A Zn atom (bonded to 4 O at 1.88 to 2.06 Å) in low-density non-crystalline InGaZnO4 (mass density 4.75 g/cm³) (quenched, defect-free, sample ID 8) was studied in DFT-r2SCAN (remark: such values missed their lab check; a learned potential made the glass), where its C_Q(⁶⁷Zn) equals 28.7 MHz and its quadrupole asymmetry parameter η equals 0.58.